formula & symmetry & case & method & result \\
\hline
Fe6Co & R-3m & (11-26) surface & r²SCAN & E$_{surf}$ 2.7 J m⁻² \\
RbK2Au3P2 & R-3m & (0001) surface & r2SCAN+rVV10 & valence band maximum below the vacuum level 2.3 eV \\
triclinic lutetium hafnium oxide Lu$_4$Hf$_3$O$_{12}$ & No. 2 & - & HSE06 & a-axis lattice thermal conductivity at room temperature (BTE, HSE06) 3.12 W/m-K; lattice contribution to the thermal conductivity along b at room temperature (Boltzmann transport, HSE06 hybrid functional) 3.01 W/m-K; HSE06 κ$_{ph}$(300 K) along the crystallographic c axis from the Peierls–Boltzmann equation 2.66 W/m-K; Λ$_{50}$ at room temperature (phonon BTE, HSE06) 41.9 nm; average isotopically pure lattice thermal conductivity at room temperature (BTE, HSE06) 3.02 W/m-K; four-phonon scattering fraction for heat-carrying phonons at room temperature (BTE, HSE06) 14.1 % \\
ZnBe2Se3 & Cc & - & r²SCAN & highest principal lattice thermal conductivity (LTC) at room temperature from an r2SCAN phonon BTE calculation 20.38 W/m-K \\
monoclinic lanthanum zinc carbide LaZnC & No. 12 & - & phonons alone in r2SCAN, at 300 K & electron mean free path λ at room temperature (r2SCAN, with any SOC correction) 2.3 nm; phonon contribution to the electrical resistivity at room temperature 75.77 μΩ·cm \\
chalcopyrite copper aluminium diselenide & - & - & ensemble Monte Carlo (on r2SCAN's valleys corrected by HSE06) & electron peak velocity v$_{peak}$ 1.88 10⁷ cm/s; field E at which electron v$_d$ reaches 90% of v$_{max}$ 20 kV/cm; electron drift mobility in the field direction from Monte Carlo simulation 1400 cm²/(V s); threshold field E$_{th}$ for peak electron velocity 27 kV/cm; electron ⟨E⟩ at 20 kV/cm 0.111 eV; electron v$_{avg}$ from x = 0 to 50 nm under an applied field of 20 kV/cm 1.23 10⁷ cm/s \\
cubic iron gallium germanide Fe$_2$Ga$_3$Ge & No. 227 & - & r²SCAN & atomic volume 14 Å³/atom \\
tetragonal barium yttrium manganese oxide Ba$_5$Y$_8$Mn$_4$O$_{21}$ & No. 87 & - & PBEsol+DMFT at 600 K with no U on the anions, paramagnetic, at long wavelengths & long-wavelength refractive index from DMFT 2.13 \\